When a neutral silicon-site vacancy (v_Si) (next to 8 Mo, 1 Ta and 1 V) in TaVMo8Si6 (C2) (supercell size: 32 atoms) is calculated with MS-B86bl, the density of states N(E) averaged over approximately EF ± 0.4 eV is 0.636 states/eV per atom.
We ran rev-vdW-DF2 on CaAu5Ga2 (Immm) and found that its density of states N(E) averaged over approximately EF ± 0.4 eV is 0.390 states/eV per atom.
When HgSnSe (Cmme) is calculated with rev-vdW-DF2, the density of states N(E) averaged over approximately EF ± 0.4 eV is 0.170 states/eV per atom.
When a neutral Al vacancy (14-fold site) in Ru3CoRh2Al6 (Cmmm) (36-atom cell) is calculated with HSE06, the density of states N(E) averaged over approximately EF ± 0.4 eV is 0.368 states/eV per atom.
We ran MS2 on L12 Mg3In and found that its density of states N(E) averaged over approximately EF ± 0.4 eV is 0.391 states/eV per atom.
When In5AlN4As2 (P3m1) is calculated with r²SCAN, the density of states N(E) averaged over approximately EF ± 0.4 eV is 0.138 states/eV per atom.
We ran LDA on a neutral Mo vacancy in MoPd2Au2 (P-3m1) (35-atom cell) and found that its density of states N(E) averaged over approximately EF ± 0.4 eV is 0.603 states/eV per atom.
We ran r²SCAN on a neutral aluminum antisite on the gold site (AlAu) (4-fold site) in LaAu4ZnAl2 (R-3m) (supercell size: 32 atoms) and found that its density of states N(E) averaged over approximately EF ± 0.4 eV is 0.375 states/eV per atom.
We ran r2SCAN+SOC on a neutral palladium antisite on the zinc site (PdZn) (8-fold site) in HfPdZn4 (P4/mmm) (supercell size: 24 atoms) and found that its density of states N(E) averaged over approximately EF ± 0.4 eV is 0.442 states/eV per atom.
When a neutral iron antisite on the manganese site (FeMn) in Ti3MnFe2 (P4/mmm) (supercell size: 24 atoms) is calculated with r²SCAN, the density of states N(E) averaged over approximately EF ± 0.4 eV is 0.409 states/eV per atom, the spin polarization around the Fermi energy is -44.38 %, the total magnetic moment per cell is 1.648 μB and the largest single-site spin moment (m_max) is 1.555 μB.
We ran optB88-vdW on L12 AuCu3 (Pm-3m) and found that its density of states N(E) averaged over approximately EF ± 0.4 eV is 0.287 states/eV per atom.
When barium replacing strontium (BaSr) in SrPdSn3 (I4mm) (1-in-5 replacement) is calculated with PBEsol, the density of states N(E) averaged over approximately EF ± 0.4 eV is 0.328 states/eV per atom.
We ran HISS on a neutral indium-site vacancy (VIn) in Zr8In2C3N3 (P-3m1) (supercell size: 48 atoms) and found that its density of states N(E) averaged over approximately EF ± 0.4 eV is 0.271 states/eV per atom.
When WMo3P6As2 (Cm) is calculated with r2SCAN+SOC, the density of states N(E) averaged over approximately EF ± 0.4 eV is 0.180 states/eV per atom.
When LaNiO3 (R-3c) is calculated with r2SCAN+rVV10, the density of states N(E) averaged over approximately EF ± 0.4 eV is 0.116 states/eV per atom, the spin polarization around the Fermi energy is 88.98 % and the largest single-site spin moment (m_max) is 1.002 μB.
We ran r2SCAN+SOC on FeSi (Pm-3m) (remark: doubtful) and found that its density of states N(E) averaged over approximately EF ± 0.4 eV is 0.497 states/eV per atom.